## Ta (tantalum metal) [Im-3m], under hydrostatic tension
DFT-PBEsol results
remark: past the first instability in r2SCAN
hydrostatic tensile stress (at 8% mean linear strain): 30.9 GPa
hydrostatic tensile stress (at 10% mean linear strain): 34.3 GPa
hydrostatic tensile stress (at 12% mean linear strain): 36.5 GPa
hydrostatic tensile stress (at 14% mean linear strain): 37.9 GPa
hydrostatic tensile stress (at 16% mean linear strain): 38.5 GPa
hydrostatic tensile stress (at 18% mean linear strain): 38.5 GPa

## Ir [Fm-3m], in hydrostatic tension
RPBE results
hydrostatic tensile stress (at 0.8% mean linear strain): 7.46 GPa
hydrostatic tensile stress (at 2% mean linear strain): 16.9 GPa
hydrostatic tensile stress (at 4% mean linear strain): 28.7 GPa
hydrostatic tensile stress (at 6% mean linear strain): 36.6 GPa